DFT results

SevenNet-0 (machine-learned potential) run on Mg₃SSe₂ (space group P3m1) finished: lowest optical phonon at the zone centre (negative if imaginary) = 50.71 cm⁻¹
PBE+D3(BJ) run on InP finished: bulk modulus = 65 GPa; vs expt.: bulk modulus 71 GPa (cubic)
GGA-PBEsol run on V₂Se₅ (space group I4/mmm), under 4 GPa pressure finished: density of states within about 0.2 eV of the Fermi level = 0.693 states/eV per atom
PET-OMAD-S (machine-learned potential) run on Si₂Ge₂C (space group Cm) finished: bulk modulus = 108 GPa